First-principles data

We ran r2SCAN+rVV10 on TiN(111), with a full layer of O in the places of the next N, after adsorbing 12.9 F per nm² (A = 0.93 nm² per surface cell) (remark: a rebuilt layer, which a real surface needn't reach) and found that its work function is 6.75 eV and its work function change relative to the unmodified surface is 1.12 eV.

When NiSi(111) slab with Ni/Si termination and a NO adsorbate layer (lateral cell area: 1.16 nm²) is calculated with rev-vdW-DF2 (remark: the surface itself rearranges), the electron work function at a surface coverage of 6.9 nm⁻² is 6.40 eV, the layer-averaged Bader charge of the adsorbates at a surface density of 6.9 nm⁻² is -2.07 e, the electron work function at a surface coverage of 8.6 nm⁻² is 6.27 eV and the layer-averaged Bader charge of the adsorbates at a surface density of 8.6 nm⁻² is -1.61 e.

We ran rev-vdW-DF2 on CN(ads) on Mo(110) (lateral cell area: 1.12 nm²) and found that its electron work function at a surface coverage of 0.9 nm⁻² is 4.91 eV, its layer-averaged Bader charge of the adsorbates at a surface density of 0.9 nm⁻² is -1.36 e, its electron work function at a surface coverage of 1.8 nm⁻² is 4.96 eV, its layer-averaged Bader charge of the adsorbates at a surface density of 1.8 nm⁻² is -1.37 e, its electron work function at a surface coverage of 2.7 nm⁻² is 5.00 eV and its layer-averaged Bader charge of the adsorbates at a surface density of 2.7 nm⁻² is -1.33 e.

When initially bare Cu(110), after adsorbing 2.8 S per nm² (0.72 nm² cell) is calculated with RPBE//r2SCAN+rVV10 (remark: r2SCAN+rVV10 missed its lab check on level shifts), the work function is 4.68 eV and the work function change relative to the unmodified surface is 0.39 eV.

When a freestanding [100]-oriented nanowire, 0.78 nm in diameter, of CoSi [P2_13, #198] (20 atoms per unit cell, composition Co10Si10) is calculated with PBEsol on rescaled r2SCAN geometries (remark: this method missed its lab check on elements' work functions), the work function is 4.66 eV.

When an adlayer of tmm on Ru(10-11) (0.93 nm² cell, tmm: trimethylenemethane) is calculated with rev-vdW-DF2, the electron work function at a surface coverage of 4.3 nm⁻² is 4.08 eV and the layer-averaged Bader charge of the adsorbates at a surface density of 4.3 nm⁻² is -0.54 e.

When a free-standing (111) nanofilm (thickness 0.51 nm) of CoSi2 [Fm-3m, #225] (5-layer slab, Si-terminated on both sides, outermost Si–Si interlayer spacing 1.53 Å before relaxation) is calculated with PBEsol on rescaled r2SCAN geometries (remark: this method missed its lab check on elements' work functions), the work function is 5.53 eV.

We ran r2SCAN on a free-standing (111) nanofilm (thickness 4 nm) of Ir [Fm-3m, #225] (18-atomic-layer-thick film) (remark: this method missed its lab check on elements' work functions) and found that its work function is 5.55 eV.

When CO(ads) on Co(0001) (lateral cell area: 0.85 nm²) is calculated with rev-vdW-DF2, the electron work function at a surface coverage of 14.1 nm⁻² is 7.18 eV and the layer-averaged Bader charge of the adsorbates at a surface density of 14.1 nm⁻² is -0.27 e.